DFT results

Compound; Space group; Theory; Bulk modulus [GPa]
Rh₃Pb₂Te₂; R-3m; MACE-MPA-0 (machine-learned potential); 64
1T-hafnium diselenide; P-3m1; rev-vdW-DF2; 35
ScInAl₂N₄; P4/mmm; PET-OMat-S (machine-learned potential); 204
WS₃ (tungsten trisulfide); P6/mmm; PET-MAD-S 1.6 (machine-learned potential); 84